Within hybrid DFT (HSE06), TlIO4(100) surface (I41/a, tetragonal) (8.8 Å slab) is found to have a mean distance to the nearest neighbour of 1.923 Å, a distance between the film's outermost nuclei of 8.397 Å and a shortest distance between two atoms of 1.748 Å.